Compound; Symmetry; System; Functional; Calculated band gap [eV]
AlSbSe; P2_1/m, #11; in the AlAsSe lattice; rev-vdW-DF2; 0.52